crystal  space group  system  theory  result
BaTi2TlO6  Cm, No. 8  -  PBEsol  density of states within about 0.2 eV of the Fermi level 0.431 states/eV per atom
C6H2B2Cl2O4  P-1  at 2 GPa  DD-RSH-CAM  calculated band gap 5.7 eV
BaCaAl4Se4Te4  C222, No. 21  [010] axis strained uniaxially by +1.5%  WC  calculated band gap 2.0 eV
C10H4N2S2  P2_1/c, No. 14  (010) biaxial strain, ε = +2%  r2SCAN+rVV10  hole mass (harmonic mean over directions) 2.542 m_e